Simulation summary

* a free-standing (10-10) film of 6 cation layers cut from wurtzite (P63mc) AlN, 3×2 cell, bare, doped with 1 In for Al per 92 Å² cell, dopants in the middle layers: r2SCAN+rVV10 (remark: not checked against measurements) average bond-vector change from doping in the 1-from-surface cation layer, both-face mean 0.01 Å, average bond-vector change from doping in the 2-from-surface cation layer, both-face mean 0.02 Å, average bond-vector change from doping in the 3-from-surface cation layer, both-face mean 0.04 Å
* B_ad on RuAl(110) (mixed Al/Ru termination), 1.3 × 10¹⁴ B atoms/cm², lowest-energy position: r2SCAN+rVV10 on rescaled rev-vdW-DF2 geometries (remark: the same calculation in rev-vdW-DF2 missed its lab check on pure metals; the slab may have a lower magnetic state) energy change on dissociating gaseous BH₃ into one B adatom and 3/2 H₂(g) (negative if energy is released) -1.35 eV
* O-vacancy defect near the interface between SiO₂ and Ge(001), distance to interface 2 = 0.7 Å, in a-SiO₂, nearest neighbors 1 × Ge, 1 × Si: HSE (remark: one site in one model; shallow levels aren't counted) charge state of lowest formation energy over the whole Ge band gap 0.00 e
* Si₃Ti₅ [P6₃/mcm, no. 193], Mn₅Si₃-type, uniaxial tension along [0001], other stress components relaxed: GGA-PBEsol (remark: past the first instability in r2SCAN) true stress at 10% tensile strain 19.5 GPa, true stress at 12.5% tensile strain 22.2 GPa, true stress at 15% tensile strain 24.1 GPa, true stress at 17.5% tensile strain 25.3 GPa, true stress at 20% tensile strain 26.0 GPa, true stress at 22.5% tensile strain 26.1 GPa